Crystal & Space group & Case & Theory & Remark & Surface energy γ [J/m2] \\
\hline
NbCo & P6₃/mmc & (101̄0) face, film thickness 4.3 Å & SevenNet-l3i5 (machine-learned potential) & - & 2.17 \\
YRh₄Ge₂ & P4₂/mnm & (001) face, film thickness 9.6 Å & optB88-vdW & doubtful: it includes the strain energy of another functional's geometry & 1.97 \\